First-principles data

At the harmonic transition-state theory on rev-vdW-DF2 level, the reaction Ru(hfac)2(CO)2* → Ru(hfac)2(CO)* + CO* on Ru(0001) precovered with 3.8 NH per nm² (1.59 nm² cell, hfac: hexafluoroacetylacetonate) (remark: this method missed its lab check on clean surfaces' barriers; any barrier to entering the layer is left out; may be too fast, as any rise to the separated fragments isn't counted) shows a log10 of the reactive uptake coefficient at 300 °C, excluding site blocking by the layer of 0.0.
At the harmonic transition-state theory on r2SCAN+rVV10//rev-vdW-DF2 level, CH₃CH₂I* decomposition to CH₂CH₂I* and H* on the (110) face of molybdenum carrying 2.3 acetylacetonate groups per square nanometer (1.75 nm² cell, acac: acetylacetonate) (remark: the same calculation in rev-vdW-DF2 missed its lab check on clean surfaces' barriers; the layer has a lower arrangement that the search missed; the path may rise further; any barrier to entering the layer is left out; only an estimate, as no saddle converged; may be too fast, as any rise to the separated fragments isn't counted; a reactant or product has no intact minimum; further bonds break past the saddle) shows a log10 of the reactive uptake coefficient at 300 °C, excluding site blocking by the layer of 0.0.